Computed values

With dielectric-dependent r2SCAN hybrid on r2SCAN geometries, we obtain for Ni_Ga at the Ga core of the 90° Shockley partial dislocation in GaAs [F-43m] (Burgers vector 1/6⟨112⟩, line along ⟨110⟩, glide plane (111), core structure: glide set, with the double-period reconstruction, one defect per 16.0 Å of line) (remark: the same calculation in r2SCAN missed its lab check in Si) a segregation energy from the bulk (charge state -1) to the dislocation core (charge state 0), Fermi level at mid-gap, sign chosen so that positive means attraction of 0.51 eV.
With HSE06 on r2SCAN geometries, we obtain for interstitial O at the core of the basal 90° Shockley partial dislocation with Si core atoms in SiC [P6_3mc] (4H polytype, Burgers vector 1/3⟨1-100⟩, line along ⟨11-20⟩, glide plane (0001), core structure: glide set, with the double-period reconstruction, one defect per 12.3 Å of line) (remark: the same calculation in r2SCAN missed its lab check in Si) a defect–dislocation interaction energy at defect charge q = 0, with attraction counted as positive of 3.31 eV.
Calculations on interstitial Hf at the perfect screw dislocation in Si [Fd-3m] (Burgers vector 1/2⟨110⟩, line along ⟨110⟩, core structure: glide set, reconstructed with a double period, one defect per 15.4 Å of line) with DFT (r2SCAN) (remark: this method missed its lab check) yield a segregation energy from the bulk (charge state +1) to the dislocation core (charge state 0), Fermi level at mid-gap, sign chosen so that positive means attraction of 1.72 eV, a defect–dislocation interaction energy at defect charge q = +1, with attraction counted as positive of 1.50 eV and a defect–dislocation interaction energy at defect charge q = 0, with attraction counted as positive of 1.96 eV.